Computed values

Ca2MgP2 [Cmc21] was studied in DFT-r2SCAN, where its mean atomic volume equals 23.6 Å^3/atom.
Within DFT-r2SCAN, BiTeSe [C2/m] is found to have a mean atomic volume of 34.4 Å^3/atom.
AgAlSeS [Cc] was studied in HSEsol, where its mean atomic volume equals 22.3 Å^3/atom.
Within DFT-r2SCAN, Ba2InOsO6 [Fm-3m] is found to have a mean atomic volume of 14.0 Å^3/atom.
Within r2SCAN+rVV10, Y6GaS4 [Cmcm] is found to have a mean atomic volume of 22.7 Å^3/atom.
Within DFT-r2SCAN, Na2MgGeO4 [Pc] is found to have a mean atomic volume of 13.3 Å^3/atom.
Within DFT-r2SCAN, Ti2GeO6 [P-31m] is found to have a mean atomic volume of 9.8 Å^3/atom.
Mg2Cu3Zn [R-3m] was studied in DFT-r2SCAN, where its mean atomic volume equals 14.4 Å^3/atom.
Zr30Nb6C35Br [Cm] (spin-restricted) was studied in DFT-r2SCAN, where its mean atomic volume equals 12.9 Å^3/atom.
Be2Sn2As3P [C2] was studied in r2SCAN+rVV10, where its mean atomic volume equals 21.4 Å^3/atom.
Sb2AsSe2 [C2/m] was studied in r2SCAN+D4, where its mean atomic volume equals 26.8 Å^3/atom.
Within DFT-r2SCAN, Ca2NiC [P-6m2] is found to have a mean atomic volume of 17.9 Å^3/atom.
PtSbTe [P213] was studied in DFT-r2SCAN, where its mean atomic volume equals 24.0 Å^3/atom.
Cu2HgSiTe3S [Cm] was studied in DFT-r2SCAN, where its mean atomic volume equals 25.6 Å^3/atom.
Within r2SCAN+U, Mg2MoO4 [Pbca] is found to have a mean atomic volume of 10.9 Å^3/atom.
CdGeSbP [Cc] was studied in r2SCAN+rVV10, where its mean atomic volume equals 26.3 Å^3/atom.